First-principles data

NaAs [P21/c] | r2SCAN+rVV10 | bulk elastic modulus: 30 GPa
CdBeTe2 [Pca21] | r2SCAN+rVV10 | formation energy per atom: -0.47 eV/atom